Simulation summary

Compound  System  Functional  Mean NN distance [Å]  Height difference Δz between the highest and lowest atoms [Å]  Minimum first-shell distance around Se [Å]  First-shell Se bond distance (max.) [Å]  in-plane strain perpendicular to the loading direction [%]
TaSe2  sheet, -1% uniaxial strain in its plane, at right angles to a shortest lattice vector  GGA-PBEsol  2.578  3.346  2.578  2.588  0.393